PBE gives intermetallic Pt2Ni5 (No. 166) a density of states within about 0.4 eV of the Fermi level of 1.434 states/eV per atom, a spin polarisation near the Fermi level of -65.06 % and a largest spin moment on one atom of 0.742 μB.

PBE predicts that carbon on the nitrogen site (site 3 of 3) in Ga3AlN3As (No. 156) (1 in every 12 substituted) (remark: doubtful) has a density of states within about 0.4 eV of the Fermi level of 0.085 states/eV per atom.

PBE predicts that a neutral tungsten-site vacancy in intermetallic WRh3 (No. 194) (+1% biaxial strain in the (0001) plane, 24-atom supercell) has a density of states within about 0.4 eV of the Fermi level of 0.892 states/eV per atom.

PBE+D3(BJ) gives vanadium on the tungsten site in NbWS2Se2 (No. 156) (1 in every 4 substituted) (remark: doubtful) a density of states within about 0.4 eV of the Fermi level of 0.512 states/eV per atom.

r2SCAN predicts that TiGeSi (No. 43) has a density of states within about 0.4 eV of the Fermi level of 0.332 states/eV per atom.

r2SCAN gives hafnium zirconium nitride (HfZrN) (No. 31) a density of states within about 0.4 eV of the Fermi level of 0.415 states/eV per atom.

r2SCAN predicts that a neutral nitrogen-site vacancy (next to 5 Ti and 1 Zr) in ordered Zr0.2Ti0.8N (No. 87) (30-atom simulation cell) has a density of states within about 0.4 eV of the Fermi level of 0.438 states/eV per atom.

WC predicts that A15 Nb3Pb has a density of states within about 0.4 eV of the Fermi level of 1.212 states/eV per atom.

PBEsol predicts that a neutral carbon interstitial defect in titanium niobium germanide (TiNbGe4) (No. 38) (30-atom simulation cell) has a density of states within about 0.4 eV of the Fermi level of 0.508 states/eV per atom.

PBE gives a neutral As-on-Sb antisite (site 1 of 3) in Ga4AsSb3 (P3m1) (32-atom cell) a density of states within about 0.4 eV of the Fermi level of 0.057 states/eV per atom.

LDA gives tantalum tungsten telluride (TaWTe4) (No. 187) a density of states within about 0.4 eV of the Fermi level of 0.447 states/eV per atom.

PBE+D3(BJ) predicts that a neutral selenium-site vacancy in TaWS2Se2 (No. 187) (24-atom simulation cell) (remark: doubtful) has a density of states within about 0.4 eV of the Fermi level of 0.332 states/eV per atom.

r2SCAN gives Hf substituting for W in WMoN2 (P-3m1) (1 in 9) a density of states within about 0.4 eV of the Fermi level of 0.410 states/eV per atom.

LDA predicts that iron on the vanadium site in hafnium vanadium sulfide (HfVS4) (No. 164) (1 in every 4 substituted) has a density of states within about 0.4 eV of the Fermi level of 0.505 states/eV per atom, a spin polarisation near the Fermi level of 13.67 %, a net spin moment of the cell of 4.775 μB and a largest spin moment on one atom of 2.077 μB.

LDA predicts that carbon on the nitrogen site (site 1 of 2) in hafnium titanium nitride (HfTi2N3) (No. 71) (16.7% C doping) has a density of states within about 0.4 eV of the Fermi level of 0.367 states/eV per atom.

LDA predicts that Ru (Fm-3m) has a density of states within about 0.4 eV of the Fermi level of 1.026 states/eV per atom.

PBEsol predicts that a neutral selenium-site vacancy in SnCdSeTe (No. 160) (28-atom simulation cell) has a density of states within about 0.4 eV of the Fermi level of 0.250 states/eV per atom.

PBE gives the (11-20) face of NiAs-type chromium monotelluride (t_film = 6.2 Å) a density of states within about 0.4 eV of the Fermi level of 0.495 states/eV per atom, a spin polarisation near the Fermi level of 62.70 % and a largest spin moment on one atom of 3.488 μB.

vdW-DF predicts that the neutral tin self-interstitial in GeSi3C3Sn (No. 156) (32-atom simulation cell) (remark: doubtful: the average over energy may be far from the value at the Fermi level itself, and can even change the other way) has a density of states within about 0.4 eV of the Fermi level of 0.137 states/eV per atom.

PBEsol predicts that zirconium on the niobium site in NbSiAs (No. 129) (1 in every 8 substituted) has a density of states within about 0.4 eV of the Fermi level of 0.243 states/eV per atom.

revPBE gives nitrogen on the carbon site (next to 4 Si) in TaSi2C2Sn (No. 44) (25% N doping) a density of states within about 0.4 eV of the Fermi level of 0.201 states/eV per atom.

PBE predicts that indium on the tungsten site in intermetallic Nb3W (No. 225) (1 in every 8 substituted) has a density of states within about 0.4 eV of the Fermi level of 0.978 states/eV per atom.

optB88-vdW predicts that a neutral C interstitial in NbZrCN (P4/mmm) (32-atom cell) has a density of states within about 0.4 eV of the Fermi level of 0.335 states/eV per atom.

PBEsol predicts that As substituting for Te in a sheet of HfSeTe (25% As) (remark: doubtful) has a density of states within about 0.4 eV of the Fermi level of 0.274 states/eV per atom.

LDA gives TaWMo3P5 (P3m1) a density of states within about 0.4 eV of the Fermi level of 0.401 states/eV per atom.

PBEsol gives PtCo3Si4 (Amm2) a density of states within about 0.4 eV of the Fermi level of 0.566 states/eV per atom, a spin polarisation near the Fermi level of -20.71 % and a largest spin moment on one atom of 0.453 μB.

WC predicts that ZrTi3N4 (Pm-3m) has a density of states within about 0.4 eV of the Fermi level of 0.402 states/eV per atom.

PBE gives lithium iron zinc arsenide (LiFe2ZnAs2) (No. 99) a density of states within about 0.4 eV of the Fermi level of 0.615 states/eV per atom.

PBE predicts that Ba2LaCu3O7 (Pmmm) (remark: doubtful) has a density of states within about 0.4 eV of the Fermi level of 0.380 states/eV per atom.

LDA gives an isolated sheet of molybdenum niobium vanadium sulfide (Mo3Nb2VS12) (remark: doubtful) a density of states within about 0.4 eV of the Fermi level of 0.466 states/eV per atom.

PBE gives Hf2MoSiC4 (No. 156) a density of states within about 0.4 eV of the Fermi level of 0.282 states/eV per atom.

PBEsol gives a neutral Ti-on-Hf antisite in Hf3TiN4 (Pm-3m) (32-atom cell) a density of states within about 0.4 eV of the Fermi level of 0.359 states/eV per atom.